Calculated properties

Task: estimate the HSE06 result for a Pt-on-Al substitution (Pt_Al) in sapphire (aluminium oxide) (charge 0, spin 1/2, about C1 symmetry, nucleus: O with 3 Al at 1.84 to 1.99 Å and 1 Pt at 2.00 Å, 2.0 Å from the atom with the most spin, mean of 2 alike).
Answer: net p spin on the atom (in its PAW sphere) 0.009 electrons

Task: estimate the rev-vdW-DF2 result for the band of the twist of BH2 bonded to two Si (one mode per cell) at the reacting site after the step BH3(g) → BH2* + H* (at neighbouring atoms of two dimers in one row (bare Si and bare Si)) on otherwise H-passivated Si(001)-(2×1) surface (supercell cross-section 2.4 nm²) (remark: the product may have lower forms).
Answer: harmonic wavenumber 539 cm-1